Task: estimate the PBEsol result for ilmenite CdSnO3 (R-3).
Answer: compression modulus 144 GPa
As measured, CdSnO3 (phase not stated) has a bulk modulus of 185 GPa.